{"formula": "cobalt disilicide (CoSi₂)", "sg": "Fm3̄m, #225", "case": "fluorite structure, (001)[110] shear, other stress components relaxed", "xc": "DFT (r2SCAN)", "remark": "the structure may change to another form before the highest stress; past the first instability in r2SCAN", "effective elastic constant of the slowest sound wave at shear strain γ = 14.9% [GPa]": -13.4, "effective elastic constant of the slowest sound wave at shear strain γ = 21% [GPa]": -8.0, "effective elastic constant of the slowest sound wave at shear strain γ = 35% [GPa]": -41.7}
{"formula": "Ir", "sg": "Fm-3m", "case": "under a constant hydrostatic pressure of 8 GPa, in tension along [100], other stresses relaxed, stress and strain counted from the hydrostatic state", "xc": "DFT (r2SCAN)", "remark": "past the first instability in r2SCAN", "minimum eigenvalue of the acoustic tensor at 12.5% tensile strain [GPa]": 102.4, "minimum eigenvalue of the acoustic tensor at 20% tensile strain [GPa]": 13.3}